With mBJ, we obtain for O6PbSrTe (space group P312) a theoretical min. direct gap of 3.301 eV.

With r2SCAN, we obtain for InAl3N4 (space group P3m1) (+3% uniaxial strain along [0001], other dimensions held) a theoretical min. direct gap of 1.530 eV.